First-principles data

Ge4 Mo1 O11 in #2 / r²SCAN / net spin moment 0.0 μB per atom